r²SCAN + spin-orbit coupling predicts that RbBaMoF6 (P-31c, no. 163) has a magnetic anisotropy constant K of 0.91 MJ/m³, a magnetocrystalline anisotropy energy of 0.98 meV per magnetic atom, a magnetocrystalline anisotropy field μ₀H_A of 11 T, a κ (magnetic hardness) of 5.25 and an upper limit of the energy product of 8 kJ/m³. r²SCAN + spin-orbit coupling gives Cr4Co8Al3Ge (R-3m) a magnetic anisotropy constant K of 0.012 MJ/m³, a magnetocrystalline anisotropy energy of 0.0011 meV per magnetic atom, a magnetocrystalline anisotropy field μ₀H_A of 0.035 T, a κ (magnetic hardness) of 0.15 and an upper limit of the energy product of 22 kJ/m³. r²SCAN + spin-orbit coupling gives NaBa3RuO6 (R-3c, no. 167) a Ru orbital moment for magnetization along the c axis of -0.008 Bohr magnetons and a Ru orbital moment for magnetization along the a axis of -0.009 Bohr magnetons. r²SCAN predicts that La3Al2Ge3 (Cmcm) has a magnetization M of 0.00 Bohr magnetons per atom. r²SCAN predicts that PtAg3Au4 (Immm) has a principal component of the electric field gradient at the platinum site of 4.73 ×10²¹ V/m² and an EFG asymmetry parameter η at the Pt site of 0.88. r²SCAN predicts that LaIr2Al10 (Cmcm, no. 63) has an absolute value of the nuclear quadrupole coupling constant of iridium of 102 MHz and a position of the highest-frequency peak in the iridium NQR spectrum of 53.3 MHz. r²SCAN gives La10GaSi5 (C2, no. 5) a principal component of the electric field gradient at the gallium site of 4.17 ×10²¹ V/m², an EFG asymmetry parameter η at the Ga site of 0.54, an absolute value of the nuclear quadrupole coupling constant of gallium of 17.2 MHz and a position of the highest-frequency peak in the gallium NQR spectrum of 9.02 MHz. r²SCAN predicts that SnO(SO4) (C2/c, no. 15) (at a temperature of 300 K) has a phononic part of the thermal conductivity for heat flow along the crystallographic a axis of 3.1 W/(m·K), a κ_lat (b axis) of 2.0 W/(m·K) and a lattice part of the thermal conductivity along c of 4.5 W/(m·K). r²SCAN predicts that Au-197 Mossbauer data on TaPd2Au (Pmmm, no. 47) has an Au quadrupole splitting of 1.01 mm/s, a principal component of the electric field gradient at the gold site of 9.54 ×10²¹ V/m² and an EFG asymmetry parameter η at the Au site of 0.01. r²SCAN+U+rVV10 predicts that Hg3VO2F6 (C2/m) has a hole eff. mass (19° from ab-plane normal) of 1.7 m_e, a b-axis hole mass mh,b of 2.7 m_e and an effective mass of holes at 19° to the a-axis of 8.1 m_e. r²SCAN + spin-orbit coupling predicts that Co2Pd3Pt (C2/m) has a magnetic anisotropy constant K of 3.72 MJ/m³ and a magnetocrystalline anisotropy energy of 0.97 meV per magnetic atom. r²SCAN gives Au-197 Mossbauer data on Sc6Pd5Au (Cmmm, no. 65) an Au quadrupole splitting of -0.16 mm/s. r²SCAN + spin-orbit coupling gives free holes in ZrCuSiP (P4/nmm, no. 129) (remark: The undoped crystal's own electrons and holes change the coefficient by 10 μV/K or more up to 10²¹ per cm³ at 300 K, up to 10²¹ at 600 K and up to 10²¹ at 900 K, and the second set's often at heavier doping and lower temperature too. Those values, of which some even have their sign reversed, hang on the overlap, and on giving electrons and holes the same relaxation time. r2SCAN can close a real gap. HSE06 gives these bands no gap) a Seebeck coefficient at room temperature and a carrier concentration of 1e+20 cm⁻³ of -7 uV/K. r²SCAN with HSE06 band edges predicts that O_i in In6TeO12 (R-3, no. 148) (in the growth regime where the defect forms most readily) has an E_f(q = +2, EF = E_VBM) of 1.06 eV. r²SCAN predicts that Cu2PO4 (P-1, no. 2) (at a temperature of 300 K) has a phonon frequency at 50% of cumulative κ_lat (grain size 100 nm) of 101 1/cm. r²SCAN with HSE06 band edges predicts that La_Ba in BaAl(BO3)F2 (P-62c, no. 190) (in the growth regime where the defect forms most readily) (remark: further charges may be stable) has an E_f(q = +1, EF = E_VBM) of -3.99 eV, an E_f(q = 0, EF = E_VBM) of 3.21 eV, an E_f(q = -1, EF = E_VBM) of 10.28 eV, an E_f(q = -2, EF = E_VBM) of 18.16 eV and an E_f(q = -3, EF = E_VBM) of 25.98 eV. r²SCAN gives Os-189 Mossbauer data on NpOsPN (P4/nmm, no. 129) a quadrupole coupling eQV_zz at the Os site of 18.18 mm/s, a principal component of the electric field gradient at the osmium site of 25.5 ×10²¹ V/m² and an EFG asymmetry parameter η at the Os site of 0.00. r²SCAN with HSE06 band edges predicts that Mn_V in V2O5 (Cc, no. 9) (site at 0 0.13 0, multiplicity 4, Wyckoff letter a) has a transition level ε(-/2-) measured from the VBM of 2.50 eV and a transition level ε(-/2-) measured down from the CBM of 0.48 eV. r²SCAN+rVV10 shifted to the HSE06 gap predicts that Cs2Sc2UTe6 (C2/m) has a RI (long-wavelength limit) of 2.49, an ion-clamped dielectric constant of 6.23, a n at 589 nm of 2.74, a Δn (long-wavelength limit) of 0.274, a birefringence Δn at 589 nm of 0.483 and a direct absorption edge (α = 1 μm⁻¹) of 1.90 eV. r²SCAN gives Fr3Ru2O8 (R-3m, no. 166) a spin-wave stiffness coefficient of 44 meV Å² and a micromagnetic exchange stiffness of 0.18 pJ/m. HSE gives Ag_i in a-La–Si–O (18.2 at.% La, 18.2 at.% Si and 63.6 at.% O) (mean across sites) (remark: this method missed its lab check; a learned potential made the glass; often inside a band) an ε_vert(+1→+2) − E_VBM of -0.43 eV and a vertical charge transition level below the CBM, charge +1 to +2 of 6.28 eV. r²SCAN+rVV10 gives TlHgSbS3 (P21/m, no. 11) an EFG asymmetry parameter η at the Tl site of 0.13, a principal component of the electric field gradient at the mercury site of 52.5 ×10²¹ V/m², an EFG asymmetry parameter η at the Hg site of 0.15, an absolute value of the nuclear quadrupole coupling constant of mercury of 491 MHz and a position of the highest-frequency peak in the mercury NQR spectrum of 246 MHz. r²SCAN gives Ca2SnGeN4 (Pmn21) (remark: signs depend on the cell's orientation) a second-order NLO tensor element d33 of -0.78 pm/V. r²SCAN + spin-orbit coupling gives Sc2Fe2GeSiB (Cm, no. 8) a magnetic anisotropy constant K of 0.087 MJ/m³ and a magnetocrystalline anisotropy energy of 0.028 meV per magnetic atom.